{"formula": "CuPSe2", "sg": "Pnma, no. 62", "xc": "r²SCAN", "average volume per atom [Å³ per atom]": 23}
{"formula": "Mg3Fe3P4O16", "sg": "P1, no. 1", "xc": "r2SCAN+U", "incompressibility [GPa]": 79}
{"formula": "Al2GaCu5", "sg": "I4/mmm, no. 139", "xc": "r²SCAN", "wavelength of the reflectance dip [nm]": 480, "reflectivity at the dip [%]": 58}
{"formula": "LaPd5Ge2", "sg": "Immm", "xc": "r²SCAN", "modulus of rigidity [GPa]": 44.6, "Young modulus [GPa]": 121, "Poisson's coefficient ν": 0.35, "D_calc [g/cm³]": 9.57, "inverse volume compressibility [GPa]": 135, "A^U": 0.52}
{"formula": "C4H10O", "sg": "P1, no. 1", "xc": "r2SCAN+rVV10", "electron band mass [m_e]": 2.30}
{"formula": "Sr4PdGa3", "sg": "Pmm2", "xc": "r²SCAN", "Sr-4d N(EF) per eV per Sr atom": 0.47, "Pd-4d N(EF) per eV per Pd atom": 0.16, "Ga-4s N(EF) per eV per Ga atom": 0.022, "Ga-4p N(EF) per eV per Ga atom": 0.76}
{"formula": "Rh3Mn", "sg": "Pm-3m, no. 221", "xc": "r²SCAN", "intensity reflection coefficient at 450 nm [%]": 67, "intensity reflection coefficient at 550 nm [%]": 71, "intensity reflection coefficient at 633 nm [%]": 75, "intensity reflection coefficient at 650 nm [%]": 75}
{"formula": "Rh3IrPt4", "sg": "I4/mmm", "xc": "r²SCAN", "CIELAB lightness": 91, "CIELAB a* (+ red, − green)": 0.00, "colour coordinate b*": 2, "C* (CIELAB color)": 2}
{"formula": "K2BaCu(NO2)6", "sg": "Fmmm", "xc": "r2SCAN shifted to the HSE06 gap", "n∞": 1.66, "high-frequency dielectric constant": 2.76, "real part of the complex refractive index at 589 nm": 1.70, "Δn (long-wavelength limit)": 0.071, "optical anisotropy Δn (589 nm)": 0.086, "photon energy hν at the 1 per micron onset of direct absorption [eV]": 2.77}
{"formula": "Ge(SO4)2", "sg": "C2/m", "xc": "r2SCAN+rVV10 shifted to the HSE06 gap", "photon energy hν at the 1 per micron onset of direct absorption [eV]": 6.30, "calculated absorption onset relative to the band gap [eV]": 0.56, "photon energy hν at the 10 per micron onset of direct absorption [eV]": 6.93, "direct optical absorption coefficient α at λ = 589 nm [per μm]": 0.00, "ideal solar cell efficiency η (thickness L = 0.5 μm, direct absorption) [%]": 0.0}
{"formula": "Ti2InCl8", "sg": "C2/m, no. 12", "xc": "r2SCAN+U+rVV10", "electron band mass [m_e]": 20.00}
{"formula": "IrTeSe4", "sg": "C2/m, no. 12", "xc": "r2SCAN+rVV10", "Ir-5d N(EF) per eV per Ir atom": 0.46, "Te-5s N(EF) per eV per Te atom": 0.15, "Te-5p N(EF) per eV per Te atom": 0.15, "Se-4p N(EF) per eV per Se atom": 0.32}
{"formula": "V3Se4", "sg": "C2/m, no. 12", "xc": "r²SCAN", "intensity reflection coefficient at 450 nm [%]": 34, "intensity reflection coefficient at 550 nm [%]": 33, "intensity reflection coefficient at 633 nm [%]": 33, "intensity reflection coefficient at 650 nm [%]": 32}
{"formula": "Ag2RbAsS4", "sg": "I-42m, no. 121", "xc": "r2SCAN+rVV10", "electron DOS effective mass [m_e]": 0.26, "electron effective density of states (Nc) at room temperature [cm^-3]": 3.4e+18, "energy separation to the next conduction band [eV]": 1.94, "effective mass (holes) [m_e]": 0.62, "mdh* [m_e]": 0.61, "effective density of states in the valence band at room temperature [cm^-3]": 1.2e+19}
{"formula": "RhNbSb", "sg": "F-43m, no. 216", "xc": "r²SCAN", "first-neighbor distance r(Nb–Rh) [Å]": 2.68, "first-neighbor distance r(Rh–Sb) [Å]": 2.68}
{"formula": "TiCu2F8", "sg": "C2/m, no. 12", "xc": "r2SCAN+rVV10", "hydrostatic pressure coefficient of the energy gap [meV/GPa]": -51.6, "calculated change in band gap per unit volumetric strain [eV]": 2.08, "calculated rate of change of the minimum vertical gap with the natural logarithm of volume [eV]": 2.20, "d(log moment)/d(log volume)": 0.11, "inverse volume compressibility [GPa]": 40.3}
{"formula": "C18H10N2S2", "sg": "Pmn2_1, no. 31", "xc": "r2SCAN+rVV10", "distance to the convex hull [meV per atom]": 228, "E_coh per atom [eV per atom]": 5.48, "D_calc [g/cm³]": 1.59}
{"formula": "TaSnGaO6", "sg": "P-31c, no. 163", "xc": "r²SCAN", "distance to the convex hull [meV per atom]": 83, "E_coh per atom [eV per atom]": 5.79, "D_calc [g/cm³]": 7.75, "formation enthalpy with spin-orbit coupling [eV per atom]": -2.327}
{"formula": "Fr2S2", "sg": "Immm", "xc": "r2SCAN+rVV10", "electron DOS effective mass [m_e]": 0.83, "electron effective density of states (Nc) at room temperature [cm^-3]": 1.9e+19, "energy separation to the next conduction band [eV]": 1.18, "effective mass (holes) [m_e]": 1.2, "mdh* [m_e]": 1.3, "effective density of states in the valence band at room temperature [cm^-3]": 3.5e+19}
{"formula": "RuY5", "sg": "P4/mmm, no. 123", "xc": "r²SCAN", "intensity reflection coefficient at 450 nm [%]": 48, "intensity reflection coefficient at 550 nm [%]": 50, "intensity reflection coefficient at 633 nm [%]": 51, "intensity reflection coefficient at 650 nm [%]": 51}
{"formula": "N4I", "sg": "Pna2_1, no. 33", "xc": "r2SCAN+rVV10", "zz component of the I electric-field-gradient tensor in its principal axis system [×10²¹ V/m²]": 113, "quadrupole asymmetry parameter for iodine": 0.39, "modulus of the iodine nuclear quadrupole coupling e²Qq/h [MHz]": 1887, "highest ν_NQR(I) [MHz]": 550}
{"formula": "AuPtLaCa", "sg": "F-43m, no. 216", "xc": "r²SCAN", "real part of the dielectric function at 633 nm": 0.53, "ε2 at 633 nm": 11}
{"formula": "La5O10Te2I3", "sg": "C2/m, no. 12", "xc": "r²SCAN", "calculated minimum vertical gap between the valence and conduction bands [eV]": 3.24, "calculated Eg^SOC [eV]": 2.82}
{"formula": "Mn8Ca5Sr3O21", "sg": "P1, no. 1", "xc": "r2SCAN+U", "mean Bader charge on strontium atoms [e]": 1.59, "mean Bader charge on calcium atoms [e]": 1.60, "mean Bader charge on manganese atoms [e]": 1.79, "mean Bader charge on oxygen atoms [e]": -1.29}